DFT results

## TiMnSi2 (space group Pmn21)
GGA-PBEsol results
heat of formation: -0.59 eV per atom

## GeBi2Sb2Te7 (space group P3m1, no. 156), As replacing Te (As_Te) (site 5 of 7), substituted fraction x = 1/21
PET-OMat-S (machine-learned potential) results
remark: doubtful: it includes the strain energy of another functional's geometry
energy of substitution: 0.69 eV

## WO2 (space group P21/c, no. 14)
r2SCAN meta-GGA results
remark: doubtful: it includes the strain energy of another functional's geometry
heat of formation: -1.79 eV per atom
measured: formation enthalpy -570 kJ/mol, or -1.97 eV/atom (298 K)

## In4AlP2As3 (space group R3m, no. 160)
GGA-PBE results
elastic constant C44: 25.75 GPa
ν (Hill average): 0.276
Vickers hardness predicted by an empirical model: 4.402 GPa
aggregate compressional wave velocity V_P: 4.459 km s⁻¹
polycrystalline shear wave velocity: 2.479 km s⁻¹
Debye temperature Θ_D from the average sound velocity: 273.8 K

## In2GaAlAs4 (space group Cm, no. 8), (0 1 0) surface, 10.5 Å thin film
GGA-PBE results
ionization energy: 4.99 eV

## Pb2ZrTiO6 (space group P4mm), V substituting for Ti, 1 in 4
DFT-LDA results
energy of substitution: 2.30 eV

## In4ScAlN6 (space group Cm, no. 8)
GGA-PBEsol results
hole effective mass (harmonic mean over directions): 0.392 m_e

## rhombohedral Sb (space group R-3m, no. 166), (11-20) surface, 8.8 Å thin film
PW91 results
calculated band-gap energy: 0.00 eV
measured: bulk Sb (amorphous): band gap 0.1 eV

## SrCaTi2O6 (space group I-42m, no. 121)
rSCAN results
remark: doubtful: it includes the strain energy of another functional's geometry
heat of formation: -3.47 eV per atom

## TaMoSe4 (space group P-6m2)
optB88-vdW results
DOS near E_F (about ±0.4 eV): 0.369 states/eV per atom

## K2ClBr (space group R-3m, no. 166), (11-20) surface, 4.6 Å thin film
CHGNet 0.3.0+D3(BJ) (machine-learned potential) results
surface formation energy: 0.29 J/m^2

## FeB-type TiSi, (1 0 0) surface, 9.7 Å thin film
GGA-PBEsol results
average nearest-neighbor distance ⟨d_NN⟩: 2.442 angstrom
extent of the slab's atomic coordinates along the surface normal: 8.068 angstrom
shortest interatomic distance: 2.368 angstrom